Calculated properties

formula	method	remark	log10 of the high-pressure rate constant in s⁻¹ (200 °C)	log10 of the high-pressure rate constant in s⁻¹ (300 °C)	log10 of the high-pressure rate constant in s⁻¹ (400 °C)
gas-phase reaction P(NEtMe)3 → P(NHMe)(NEtMe)2 + C2H4	transition-state theory on ωB97M-V//PBE0-D3(BJ)	not checked against measurements	-17.3	-12.0	-8.2
gas-phase reaction SbH2(tBu) → SbH + isobutane	transition-state theory on ωB97M-V//PBE0-D3(BJ)	not checked against measurements; the products need a change of spin	-6.6	-3.1	-0.6
gas-phase reaction InH2I → InH + HI	transition-state theory on ωB97M(2)//PBE0-D3(BJ)	not checked against measurements	-6.9	-3.3	-0.8
gas-phase reaction TaCl4(OEt) → TaCl4(OH) + C2H4	transition-state theory on r²SCAN-D4//PBE0-D3(BJ)	not checked against measurements	-8.5	-4.6	-1.8